Computed values

gaseous WF4Cl2⁻ (doublet, anion of: dichlorotetrafluorotungsten) was studied in ωB97X-D3(BJ), where its highest Hirshfeld spin population on one F atom equals 0.06 and its Hirshfeld spin population on each Cl atom equals 0.06. Within ωB97X-D3(BJ), gaseous MoF5(NCO)⁻ (doublet, anion of: pentafluoro(isocyanato)molybdenum) (remark: a structure keeps a stray imaginary mode) is found to have a highest Hirshfeld spin population on one F atom of 0.05 and a Hirshfeld spin population on the isocyanato ligand of 0.06. gaseous TiCpF3⁺ (doublet, cation of: (cyclopentadienyl)trifluorotitanium) was studied in ωB97X-D3(BJ), where its highest Hirshfeld spin population on one F atom equals 0.03. gaseous HfF4(OMe2)⁻ (doublet, anion of: (dimethyl ether)tetrafluorohafnium) was studied in ωB97X-D3(BJ) (remark: the ion is at best metastable), where its highest Hirshfeld spin population on one F atom equals 0.02 and its Hirshfeld spin population on the dimethyl ether ligand equals 0.04. gaseous NbF4Cl⁺ (doublet, cation of: chlorotetrafluoroniobium) was studied in ωB97X-D3(BJ), where its highest Hirshfeld spin population on one F atom equals 0.01 and its Hirshfeld spin population on the Cl atom equals 0.97. gaseous WF5(OiPr)⁻ (doublet, anion of: pentafluoro(isopropoxo)tungsten) was studied in ωB97X-D3(BJ), where its highest Hirshfeld spin population on one F atom equals 0.05 and its Hirshfeld spin population on the isopropoxo ligand equals 0.00. gaseous SF3Cl⁻ (doublet, anion of: chlorotrifluorosulfur) was studied in ωB97X-D3(BJ), where its highest Hirshfeld spin population on one F atom equals 0.09 and its Hirshfeld spin population on the Cl atom equals 0.23. Within ωB97X-D3(BJ), gaseous RuF3(NH2)⁺ (doublet, cation of: amidotrifluororuthenium) is found to have a highest Hirshfeld spin population on one F atom of 0.10 and a Hirshfeld spin population on the amido ligand of 0.03. gaseous MoF3Cl⁺ (doublet, cation of: chlorotrifluoromolybdenum) was studied in ωB97X-D3(BJ), where its highest Hirshfeld spin population on one F atom equals 0.07 and its Hirshfeld spin population on the Cl atom equals 0.10. Within ωB97X-D3(BJ), gaseous TaF4(OtBu)⁻ (doublet, anion of: (tert-butoxo)tetrafluorotantalum) is found to have a highest Hirshfeld spin population on one F atom of 0.05 and a Hirshfeld spin population on the tert-butoxo ligand of 0.07. gaseous SF5Br⁺ (doublet, cation of: bromopentafluorosulfur) was studied in ωB97X-D3(BJ), where its highest Hirshfeld spin population on one F atom equals 0.01 and its Hirshfeld spin population on the Br atom equals 1.00. gaseous SnF3I⁻ (doublet, anion of: trifluoroiodotin) was studied in ωB97X-D3(BJ), where its highest Hirshfeld spin population on one F atom equals 0.11 and its Hirshfeld spin population on the I atom equals 0.38. Within ωB97X-D3(BJ), gaseous SnF4(PMe3)⁻ (doublet, anion of: tetrafluoro(trimethylphosphine)tin) is found to have a highest Hirshfeld spin population on one F atom of 0.11 and a Hirshfeld spin population on the trimethylphosphine ligand of 0.12. gaseous i-C3F7CN⁺ (doublet, much stretched, cation of: heptafluoroisobutyronitrile) was studied in ωB97X-D3(BJ) (remark: DFT may falsely share the charge between the ion's pieces), where its highest Hirshfeld spin population on one F atom equals 0.11, its lowest Hirshfeld spin population on one C atom equals -0.02, its highest Hirshfeld spin population on one C atom equals 0.29 and its Hirshfeld spin population on the N atom equals 0.22. Within ωB97X-D3(BJ), gaseous WF3(NH2)⁻ (doublet, anion of: amidotrifluorotungsten) is found to have a highest Hirshfeld spin population on one F atom of 0.06 and a Hirshfeld spin population on the amido ligand of 0.03. gaseous WF5(NH2)⁺ (doublet, cation of: amidopentafluorotungsten) was studied in ωB97X-D3(BJ), where its highest Hirshfeld spin population on one F atom equals 0.02 and its Hirshfeld spin population on the amido ligand equals 0.94.